DFT results

With rev-vdW-DF2, we obtain for CHCHCHC(CH)CHC* on O-precovered Ru(0001), 3.9 O nm⁻² (simulation cell of 1.02 nm² in the surface plane) (remark: this method missed its lab check on clean surfaces; the layer rearranges into a higher form than its reference, and a lower one may exist) a formation energy referenced to gas-phase CH4 and H2 of 6.86 eV and a coverage-induced change in adsorption energy from the clean surface (positive if weaker) of 1.01 eV.